Simulation summary

In4Pd3Pt (space group R-3m) | DFT-PBEsol | density of states within about 0.4 eV of the Fermi level: 0.371 states/eV per atom